First-principles data

Compound, Case, Functional, Remark, "Log10 of the prefactor in s⁻¹ (including the zero-point term, 25 °C)", "Log10 of the rate constant in s⁻¹ (once the molecule is beside the bond, 400 °C)", "Log10 of the rate per bond in s⁻¹ (in equilibrium with the gas at 1 bar, 400 °C)", "Log10 of the prefactor in s⁻¹ (including the zero-point term, 400 °C)", "Log10 of the rate constant in s⁻¹ (once the molecule is beside the bond, 900 °C)", "Log10 of the rate per bond in s⁻¹ (in equilibrium with the gas at 1 bar, 900 °C)"
hydrogenated amorphous silicon carbonitride (SiCN:H) with 39% H (modelled as Si36N22C28H54), "reaction Si-H + H2S → Si-SH + H2 of one molecule with one Si-H bond, at one 1.5 Å bond picked for a low product, with the attacked Si bonded to 1 H, 1 N and 2 C, and the leaving H to 1 Si", transition-state theory on r2SCAN+rVV10, not checked against measurements; the glass is a bond-switching model; no tunnelling or back reaction, 12.2, -4.7, -7.3, 11.5, 2.0, -1.6
methyl-terminated OSG (SiCOH) with Me/Si ≈ 0.67 (Si27C18O45H54 cell), "reaction Si-O + CH3OH → Si-OCH3 + H-O of one molecule with one Si-O bond, for one representative 1.62 Å Si–O bond, attacked Si coordinated by 3 O and 1 C, leaving O by 2 Si, Si–O–Si angle 150°", transition-state theory on r2SCAN+rVV10, not checked against measurements; the glass is a bond-switching model; no tunnelling or back reaction, 12.6, -0.8, -5.8, 11.7, 4.3, -1.6
non-crystalline SiC hydrogenated to 42 at.% H (cell formula Si40C44H60), "reaction Si-CH3 + HCl → Si-Cl + CH4 of one molecule with one Si-CH3 bond, at one 1.87 Å bond picked for a low transition state, with the attacked Si bonded to 1 H and 3 C, and the leaving C to 3 H and 1 Si at angles of 107°, 112° and 114° to the bond", transition-state theory on r2SCAN+rVV10, not checked against measurements; the glass is a bond-switching model; no tunnelling or back reaction, 12.3, 5.5, -1.1, 12.7, 8.7, 2.3